Simulation summary

BaZnO2 in P3121, temperature: 300, carriers: electrons, doping: 19 | r²SCAN's bands with HSE06's correction to the gap (with spin-orbit coupling) | calculated fundamental gap including spin–orbit effects: 3.96 eV
BiAlTeO6 in P312, temperature: 900, carriers: electrons, doping: 19 | r²SCAN's bands with HSE06's correction to the gap (with spin-orbit coupling) | calculated fundamental gap including spin–orbit effects: 3.30 eV
ordered PbZr0.75Ti0.25O3 in Pm | HSE | calculated fundamental gap including spin–orbit effects: 3.65 eV | ρ_calc: 7.88 g cm⁻³ | decomposition energy ΔEd (compound minus competing phases): 39 meV atom⁻¹
Al2SiTe in I-42d, temperature: 600, carriers: electrons, doping: 19 | r²SCAN's bands with HSE06's correction to the gap (with spin-orbit coupling) | calculated fundamental gap including spin–orbit effects: 1.47 eV